crystal & space group & functional & calculated E$_{CBM}$ − E$_{VBM}$ in the gapped spin channel [eV] \\
\hline
Pt$_{2}$AgF$_{11}$ & No. 140 & r2SCAN meta-GGA & 2.15 \\
K2Pu2Cl7 & Cmmm & r2SCAN+rVV10 & 5.12 \\
Ba2EuIrO6 & C2/m & r2SCAN meta-GGA & 3.69 \\
Cu2MnO4 & Fddd & r2SCAN+U & 1.01 \\
GdBaNa$_{2}$F$_{8}$ & No. 119 & r2SCAN meta-GGA & 5.80 \\
VCeKS$_{4}$ & No. 11 & r2SCAN+rVV10 & 2.24 \\
PtCaSbO$_{6}$ & No. 163 & r2SCAN meta-GGA & 3.16 \\
Ru$_{3}$CaO$_{12}$ & No. 161 & r2SCAN meta-GGA & 2.95 \\